Computed values

Formula & System & Theory & Remark & Metastable (−/2−) defect level above the top of the valence band [eV] & Metastable (−/2−) defect level below the bottom of the conduction band [eV] & Metastable (2−/3−) defect level above the top of the valence band [eV] & Metastable (2−/3−) defect level below the bottom of the conduction band [eV] \\
\hline
monoclinic hafnium oxide & Sr–Sr complex (SrHf–SrHf) & DFT-HSE06 & the host may rearrange around Sr_Hf–Sr_Hf(-2) & 1.10 & 4.59 & 2.55 & 3.14 \\